{"formula": "Sr4Cu3NiGe2Si2", "sg": "Fmm2, #42", "xc": "optPBE-vdW", "density of states within about 0.4 eV of the Fermi level [states/eV per atom]": 0.606}
{"formula": "HfTi2SiC4", "sg": "P3m1", "xc": "DFT (PBEsol)", "remark": "without LO-TO splitting", "top optical phonon [cm-1]": 804}